compound	space group	functional	net magnetic moment [μB per atom]
Ag₂BaGeSe₄	I222	DFT-r2SCAN	0.00
cesium bromide	Cmcm	DFT-PBE	0.00
Li2TiV2O5	C2/m	DFT-r2SCAN	0.00
CsCoO₂	Cc	r2SCAN+U	0.00